chalcopyrite MgSnSb$_{2}$ by HSE06 => calculated min. direct gap 0.936 eV